DFT results

We ran r²SCAN on a Zn atom (bonded to 4 O at 1.92 to 1.99 Å) in amorphous InGaZnO_x (In/Ga/Zn molar ratio 2/1/1) (sample 4, generated by quenching, no defect introduced) (remark: such values missed their lab check; a learned potential made the glass) and found that its nuclear quadrupole coupling constant C_Q of ⁶⁷Zn is -4.8 MHz and its quadrupole asymmetry parameter η is 0.81. When a Zn atom (bonded to 4 O; 2.86 Å from the defect) at interstitial H (charge -1; as H on metal; nearest metals Zn at 1.6 Å, Zn at 1.7 Å, Zn at 2.5 Å, Zn at 2.9 Å and Zn at 3.1 Å) in InGaZnO4 (amorphous, low density, 5.53 g/cm³) is calculated with LAK on r2SCAN geometries (remark: such values missed their lab check; a learned potential made the glass; usually not the lowest form at this charge; includes a lasting rearrangement of the glass), the nuclear quadrupole coupling constant C_Q of ⁶⁷Zn is 20.3 MHz. We ran HSE06 on r2SCAN geometries on a Zn atom (bonded to 4 O; 3.77 Å from the defect) at interstitial H (charge -1; as a hydroxyl; nearest metals Ga at 2.4 Å, Zn at 2.5 Å, Zn at 2.5 Å, Zn at 2.6 Å and Zn at 3.0 Å) in amorphous gallium zinc oxide with an atomic Ga:Zn ratio of 1:5 (remark: such values missed their lab check; a learned potential made the glass; it may ionize in a larger cell; metals trap two of the electrons, and in HSE06 such forms are almost never as stable as charge +1; includes a lasting rearrangement of the glass) and found that its nuclear quadrupole coupling constant C_Q of ⁶⁷Zn is -20.9 MHz. When a Zn atom (bonded to 4 O at 1.90 to 2.13 Å) in amorphous InGaZnO_x (In/Ga/Zn molar ratio 3/1/1) (sample 3, generated by quenching, no defect introduced) is calculated with r²SCAN (remark: such values missed their lab check; a learned potential made the glass; the sign means little, as η is near 1), the nuclear quadrupole coupling constant C_Q of ⁶⁷Zn is 32.7 MHz and the quadrupole asymmetry parameter η is 0.92. We ran LAK on r2SCAN geometries on a Zn atom (bonded to 4 O; 3.41 Å from the defect) at interstitial H (charge -1; as a hydroxyl; nearest metals Ga at 2.3 Å, Ga at 2.4 Å, Ga at 2.4 Å, Ga at 2.9 Å and Ga at 3.0 Å) in amorphous gallium zinc oxide with an atomic Ga:Zn ratio of 5:1 (remark: such values missed their lab check; a learned potential made the glass; metals trap two of the electrons, and in HSE06 such forms are almost never as stable as charge +1) and found that its nuclear quadrupole coupling constant C_Q of ⁶⁷Zn is -17.4 MHz. We ran r²SCAN on a Zn atom (bonded to 4 O at 1.90 to 2.35 Å) in amorphous In-Ga-Zn oxide (In:Ga:Zn = 4:2:3) (defect-free, quenched sample 4) (remark: such values missed their lab check; a learned potential made the glass) and found that its nuclear quadrupole coupling constant C_Q of ⁶⁷Zn is 30.5 MHz and its quadrupole asymmetry parameter η is 0.49. When a Zn atom (bonded to 4 O; to 5 O without the defect; 3.99 Å from the defect) at interstitial H (charge -1; as a hydroxyl; nearest metals Ga at 2.3 Å, Zn at 2.4 Å, Zn at 2.7 Å, Zn at 2.8 Å and In at 3.0 Å) in amorphous InGaZnO_x (In/Ga/Zn molar ratio 1/3/6) is calculated with HSE06 on r2SCAN geometries (remark: such values missed their lab check; a learned potential made the glass; metals trap two of the electrons, and in HSE06 such forms are almost never as stable as charge +1), the nuclear quadrupole coupling constant C_Q of ⁶⁷Zn is -18.7 MHz. We ran LAK on r2SCAN geometries on a Zn atom (bonded to 4 O; 3.00 Å from the defect) at interstitial H (charge -1; as H on metal; nearest metals Zn at 1.7 Å, Zn at 1.9 Å, Zn at 2.3 Å, Zn at 2.8 Å and Zn at 3.0 Å) in amorphous gallium zinc oxide with an atomic Ga:Zn ratio of 1:1 (remark: such values missed their lab check; a learned potential made the glass; usually not the lowest form at this charge; includes a lasting rearrangement of the glass; the sign means little, as η is near 1) and found that its nuclear quadrupole coupling constant C_Q of ⁶⁷Zn is -21.6 MHz. We ran LAK on r2SCAN geometries on a Zn atom (bonded to 4 O; 3.10 Å from the defect) at an O vacancy holding one H (charge -1; as H on metal; the missing O was bonded to 2 In and 2 Zn; nearest metals Zn at 1.8 Å, In at 2.0 Å, In at 2.3 Å, Zn at 2.4 Å and Zn at 3.3 Å) in amorphous indium zinc oxide with an atomic In:Zn ratio of 1:3 (remark: such values missed their lab check; a learned potential made the glass; it may ionize in a larger cell; metals trap two of the electrons, and in HSE06 such forms are almost never as stable as charge +1) and found that its nuclear quadrupole coupling constant C_Q of ⁶⁷Zn is 17.8 MHz. We ran LAK on r2SCAN geometries on a Zn atom (bonded to 4 O; 3.64 Å from the defect) at an O vacancy holding one H (charge +1; as H on metal; the missing O was bonded to 3 In and 1 Zn; nearest metals Zn at 1.9 Å, In at 2.2 Å, In at 2.3 Å, In at 2.7 Å and Zn at 3.6 Å) in amorphous InGaZnO_x (In/Ga/Zn molar ratio 1/1/2) (remark: such values missed their lab check; a learned potential made the glass; includes a lasting rearrangement of the glass) and found that its nuclear quadrupole coupling constant C_Q of ⁶⁷Zn is 39.4 MHz. We ran HSE06 on r2SCAN geometries on a Zn atom (bonded to 4 O; 2.70 Å from the defect) at interstitial H (charge -1; as a hydroxyl; nearest metals Zn at 2.5 Å, Zn at 2.7 Å, Zn at 2.8 Å, Ga at 2.9 Å and Ga at 3.0 Å) in amorphous gallium zinc oxide with an atomic Ga:Zn ratio of 1:2 (remark: such values missed their lab check; a learned potential made the glass; it may ionize in a larger cell; metals trap two of the electrons, and in HSE06 such forms are almost never as stable as charge +1) and found that its nuclear quadrupole coupling constant C_Q of ⁶⁷Zn is 13.9 MHz. We ran r2SCAN with semicore states on a Zn atom (bonded to 5 O at 1.97 to 2.14 Å) in amorphous In-Ga-Zn oxide (In:Ga:Zn = 2:2:1) (defect-free, quenched sample 1) (remark: such values missed their lab check; a learned potential made the glass) and found that its nuclear quadrupole coupling constant C_Q of ⁶⁷Zn is 9.8 MHz. When a Zn atom (bonded to 4 O; 3.73 Å from the defect) at an O vacancy holding two H (charge +2; as one H on metal and a hydroxyl; the missing O was bonded to 3 In and 1 Zn; nearest metals In at 2.0 Å, In at 2.5 Å, In at 2.6 Å, Zn at 2.6 Å and In at 3.6 Å) in amorphous InGaZnO_x (In/Ga/Zn molar ratio 5/1/3) is calculated with LAK on r2SCAN geometries (remark: such values missed their lab check; a learned potential made the glass; the sign means little, as η is near 1), the nuclear quadrupole coupling constant C_Q of ⁶⁷Zn is 24.0 MHz. When a Zn atom (bonded to 4 O; 3.00 Å from the defect) at interstitial H (charge +1; as a hydroxyl; nearest metals Zn at 2.3 Å, Zn at 2.4 Å, In at 2.6 Å, In at 2.6 Å and In at 2.8 Å) in amorphous InGaZnO_x (In/Ga/Zn molar ratio 3/1/2) is calculated with HSE06 on r2SCAN geometries (remark: such values missed their lab check; a learned potential made the glass), the nuclear quadrupole coupling constant C_Q of ⁶⁷Zn is 28.5 MHz. We ran LAK on r2SCAN geometries on a Zn atom (bonded to 4 O at 1.88 to 2.38 Å) in amorphous indium zinc oxide with an atomic In:Zn ratio of 5:1 (sample 1, generated by quenching, no defect introduced) (remark: such values missed their lab check; a learned potential made the glass) and found that its nuclear quadrupole coupling constant C_Q of ⁶⁷Zn is 41.0 MHz. When a Zn atom (neighbours O at 1.88, 1.90 and 1.90 Å; nearest metal Zn at 2.83 Å; 2.55 Å from the defect) at an O vacancy (charge +2; the missing O was bonded to 3 In and 1 Zn; nearest metals In at 2.3 Å, Zn at 2.5 Å, In at 2.7 Å, In at 3.2 Å and In at 3.3 Å) in amorphous indium zinc oxide with an atomic In:Zn ratio of 1:2 is calculated with LAK on r2SCAN geometries (remark: such values missed their lab check; a learned potential made the glass), the nuclear quadrupole coupling constant C_Q of ⁶⁷Zn is 56.4 MHz and the quadrupole asymmetry parameter η is 0.16. We ran HSE06 on r2SCAN geometries on a Zn atom (bonded to 4 O; 3.48 Å from the defect) at an O vacancy holding one H (charge +1; as H on metal; the missing O was bonded to 1 In and 2 Ga; nearest metals Ga at 2.0 Å, In at 2.0 Å, Ga at 2.4 Å, Ga at 3.5 Å and Zn at 3.5 Å) in amorphous InGaZnO_x (In/Ga/Zn molar ratio 2/3/1) (remark: such values missed their lab check; a learned potential made the glass) and found that its nuclear quadrupole coupling constant C_Q of ⁶⁷Zn is 27.5 MHz. When a Zn atom (bonded to 5 O; 3.48 Å from the defect) at an O vacancy (charge +2; the missing O was bonded to 2 In and 2 Zn; nearest metals In at 1.8 Å, Zn at 2.2 Å, Zn at 2.5 Å, In at 2.9 Å and Zn at 3.2 Å) in amorphous indium zinc oxide with an atomic In:Zn ratio of 1:5 is calculated with LAK on r2SCAN geometries (remark: such values missed their lab check; a learned potential made the glass), the nuclear quadrupole coupling constant C_Q of ⁶⁷Zn is -22.0 MHz. We ran LAK on r2SCAN geometries on a Zn atom (bonded to 4 O; 3.21 Å from the defect) at an O vacancy (charge +2; the missing O was bonded to 1 In, 1 Ga and 2 Zn; nearest metals In at 2.3 Å, Zn at 2.4 Å, Zn at 2.5 Å, Ga at 3.1 Å and Zn at 3.2 Å) in amorphous InGaZnO_x (In/Ga/Zn molar ratio 4/1/1) (remark: such values missed their lab check; a learned potential made the glass; includes a lasting rearrangement of the glass) and found that its nuclear quadrupole coupling constant C_Q of ⁶⁷Zn is -30.8 MHz. We ran r2SCAN with semicore states on a Zn atom (bonded to 5 O at 1.96 to 2.16 Å) in amorphous InGaZnO_x (In/Ga/Zn molar ratio 2/1/3) (sample 2, generated by quenching, no defect introduced) (remark: such values missed their lab check; a learned potential made the glass) and found that its nuclear quadrupole coupling constant C_Q of ⁶⁷Zn is 31.7 MHz. We ran HSE06 on r2SCAN geometries on a Zn atom (bonded to 4 O; 3.77 Å from the defect) at an O vacancy (charge +2; the missing O was bonded to 2 In, 1 Ga and 1 Zn; nearest metals In at 1.9 Å, Zn at 2.0 Å, Ga at 2.4 Å, In at 2.6 Å and Zn at 3.2 Å) in amorphous In-Ga-Zn oxide (In:Ga:Zn = 1:1:4) (remark: such values missed their lab check; a learned potential made the glass) and found that its nuclear quadrupole coupling constant C_Q of ⁶⁷Zn is 13.3 MHz. We ran LAK on r2SCAN geometries on a Zn atom (bonded to 5 O; 2.46 Å from the defect) at interstitial H (charge +1; as a hydroxyl; nearest metals Ga at 2.3 Å, Zn at 2.5 Å, In at 2.5 Å, Ga at 2.6 Å and Zn at 2.9 Å) in amorphous In-Ga-Zn oxide (In:Ga:Zn = 2:1:2) (remark: such values missed their lab check; a learned potential made the glass) and found that its nuclear quadrupole coupling constant C_Q of ⁶⁷Zn is 19.2 MHz. When a Zn atom (bonded to 4 O; 3.77 Å from the defect) at an O vacancy holding one H (charge +1; as H on metal; the missing O was bonded to 1 In and 3 Zn; nearest metals Zn at 1.9 Å, In at 1.9 Å, Zn at 2.1 Å, Zn at 2.6 Å and Zn at 3.3 Å) in amorphous indium zinc oxide with an atomic In:Zn ratio of 1:1 is calculated with HSE06 on r2SCAN geometries (remark: such values missed their lab check; a learned potential made the glass), the nuclear quadrupole coupling constant C_Q of ⁶⁷Zn is -17.8 MHz.